Calculated properties

Compound  Space group  Case  Theory  Remark  Result  observed
monoclinic Pb₃S₂Se  C2/c, #15  (010) facet, 19.0 Å slab  LDA  doubtful: it includes the strain energy of another functional's geometry  surface energy 0.6 J/m2  -
kesterite SnZnCu₂Se₄  -  rhenium dopant on a tin site, 1/5 substitution  AK13  -  net magnetic moment of the simulation cell (spin only) 1 Bohr magnetons; highest spin magnetic moment among all atomic sites 0.808 Bohr magnetons  -
InAl4P4As  R3m  (11-20) surface, 4.0 Å film  HSE06  -  mean distance to the closest neighbouring atom 2.323 Å; slab thickness between the outermost nuclei 2.663 Å; closest atom–atom distance 2.284 Å  -
monoclinic Ag₂Sn₂SiGe₃Te₈  C2/m, #12  -  r2SCAN  -  DOS within ~0.4 eV of E_F 0.374 states/eV per atom; alloy formation enthalpy from the P2/m parent compounds AgSnGe₂Te₄ and AgSnSi₂Te₄ 1.032 meV per atom  -
tetragonal Zr₃GeO₈  I4̄2m, #121  -  HSE06  -  theoretical largest gap near E_F 5.735 eV; theoretical HOMO-LUMO gap 5.735 eV  -
tetragonal SrCaIr₂Si₂ (strontium calcium iridium silicide)  P4mm, #99  Co-on-Ir substitution (CoIr), 1 out of 8  PBEsol  -  DOS within ~0.4 eV of E_F 0.501 states/eV per atom  -
CrSe2  P-3m1  -  mTASK  -  DOS within ~0.4 eV of E_F 0.446 states/eV per atom; electron spin polarization in an energy window around E_F 43.48 %; highest spin magnetic moment among all atomic sites 3.239 Bohr magnetons  -
orthorhombic RbKZnGe (rubidium potassium zinc germanide)  Amm2, #38  neutral Zn vacancy defect (VZn), simulation box of 32 atoms  AM05  doubtful  net magnetic moment of the simulation cell (spin only) 0.000 Bohr magnetons  -
tetragonal LaYGa₂ intermetallic  P4/mmm, #123  neutral antisite Y on the Ga sublattice (YGa), vs. pure elements, 32 atoms/cell  PBEsol  -  E_form 1.8 eV  -
monoclinic lanthanum diselenide  C2/m, #12  Sb-on-Se substitution (SbSe) (next to 4 La and 1 Se), 1 out of 16  PBEsol+D3(BJ)  doubtful: the moment doesn't fit the electron count, so bands are partly filled on this k-mesh  net magnetic moment of the simulation cell (spin only) 0.851 Bohr magnetons; highest spin magnetic moment among all atomic sites 0.330 Bohr magnetons  -
monoclinic Ba₂PdPH  P2₁/m, #11  (100) facet, 13.0 Å slab  N12-SX  -  theoretical minimum direct band gap 0.483 eV  -
wadsleyite-type zinc orthosilicate  -  -  BEEF-vdW  doubtful: it includes the strain energy of another functional's geometry  formation energy from the elements -2.0 eV per atom  Zn2SiO4 (R-3): formation enthalpy -1636.7 kJ/mol (298 K)